Computed values

| Formula | Space group | System | Method | Remark | Result |
|---|---|---|---|---|---|
| amorphous In-Ga oxide (In:Ga = 1:5) | - | Ga atom (bonded to 4 O; 3.18 Å from the defect) at interstitial H (charge -1; as H on metal; nearest metals Ga at 1.6 Å, Ga at 2.0 Å, Ga at 2.4 Å, In at 3.1 Å and Ga at 3.2 Å) | LAK on r²SCAN geometries | such values missed their lab check; a learned potential made the glass; usually not the lowest form at this charge | ⁷¹Ga NMR quadrupolar coupling parameter C_Q 9.8 MHz |
| β-Si3N4 | P63/m | Os on Si's site, net spin 2 μB at charge +2 and 1 μB at charge +1 | HISS + one-dimensional multiphonon theory with HSE06 coupling | the spin is unsure; such values missed their lab check badly, and real capture can be far faster | hole trapping cross-section at 300 K, direct multiphonon mechanism, trap charge +1 before capture 4.4e-20 cm² |
| NO adsorbed on the Al-terminated Al3Ta(110) surface | - | - | r²SCAN+rVV10//rev-vdW-DF2 | the same calculation in rev-vdW-DF2 missed its lab check | adsorption energy (negative values indicate binding) -2.50 eV; reaction energy to form it from the gases NH3, H2O and H2 1.95 eV |
| 5-cation-layer free-standing (111) slab of cubic P-43m ZrO2 | - | 1 HF adsorbed on each surface per 45 Å² cell | one-shot HSE06 on r²SCAN+rVV10 orbitals and geometries | not checked against measurements; the film left that phase as it relaxed, and what it became depends on the search | slab energy in excess of the bulk crystal and free HF at 0 K, divided by the total area of both surfaces 0.268 J m⁻²; E_rel w.r.t. monoclinic P21/c bulk and HF(g) at 0 K 201.9 meV per cation |
| the gas-phase dissociative electron attachment e⁻ + Ge(OH)4 → Ge(OH)3 + OH⁻ | - | - | B2GP-PLYP-D3(BJ)//ωB97X-D3(BJ) | not checked against measurements | thermochemical threshold at 0 K 2.73 eV |
| α-cristobalite SiO2(101) with 4.9 single silanols per nm² | - | C atom (in C2H4O; bonded to H, O and C, and to O of the surface) of reacted MeCHO (turned into C2H5O2 (with OH from the slab, on Si)), coverage 0.61 per nm² | r²SCAN+rVV10 | other products may be lower | C–H bond length 1.10 Å; C–O bond length 1.42 Å; bonded C–C distance 1.51 Å; bond length between adsorbate C and surface O 1.41 Å; height along the surface normal, measured from the adsorbate-free slab's topmost heavy atom 0.9 Å |
| the reaction CH3OH* + Br* → CH3O* + HBr* on Mo(321) | - | - | harmonic transition-state theory on optB88-vdW//rev-vdW-DF2 | the same calculation in rev-vdW-DF2 missed its lab check on barriers | log₁₀(k1/s⁻¹), forward step, per site with θ = 1 for each adsorbed reactant, T = 200 °C 1.9; log₁₀(k1/s⁻¹), forward step, per site with θ = 1 for each adsorbed reactant, T = 300 °C 3.8; log₁₀(k1/s⁻¹), forward step, per site with θ = 1 for each adsorbed reactant, T = 400 °C 5.1; log10 of the reverse rate constant in s⁻¹ at 300 °C, per site at unit coverages 11.1 |
| reaction Ti(CH3CH(CH3)O)4* → Ti(CH3CH(CH3)O)3* + CH3CH(CH3)O* on Si-terminated C54-TiSi2(111) | - | - | r²SCAN+rVV10//rev-vdW-DF2 | this method puts whole depositions too far uphill | energy change of the surface reaction, each species adsorbed on its own -0.09 eV |